| crystal | symmetry | theory | HSE06 Fermi surface complexity factor for electrons | n-type DOS effective mass md* at the HSE06 level [m0] | smallest principal electron effective mass (HSE06) [m0] | HSE06 electron effective mass along the heaviest direction [m0] | minimum same-k energy spacing from the lowest conduction band to the next near the conduction band minimum in HSE06 [eV] | assured Nv*K* for electrons (HSE06) |
|---|---|---|---|---|---|---|---|---|
| ZrSeS | P2₁/m, monoclinic | a calculation of masses (PBEsol's bands fitted to HSE06's, without spin-orbit coupling) | 3.1 | 1.54 | 0.49 | 2.09 | 0.00 | 2.5 |
| SrCd₂P₂ | P3̄m1, trigonal | a calculation of masses (PBEsol's bands fitted to HSE06's, without spin-orbit coupling) | 0.9 | 0.13 | 0.13 | 0.17 | 0.15 | 0.9 |
| LiBeSb | P6₃mc, hexagonal | a calculation of masses (PBEsol's bands fitted to HSE06's, with spin-orbit coupling) | 8.0 | 1.38 | 0.25 | 1.42 | 0.77 | 8.0 |
| CaCd₂P₂ | P3̄m1, trigonal | HSE06 | 0.9 | 0.14 | 0.14 | 0.19 | 0.19 | 0.9 |
| LiSiS | P3̄m1, trigonal | a calculation of masses (PBEsol's bands fitted to HSE06's, without spin-orbit coupling) | 2.3 | 0.41 | 0.16 | 3.09 | 1.13 | 2.3 |